formula, symmetry, theory, remark, "E_mix (ref. Sb₂S₃ and Bi₂S₃, both Pnma) [meV per atom]"
Bi₅Sb₃S₁₂, Pm, MS1, doubtful: it includes the strain energy of another functional's geometry, 4.394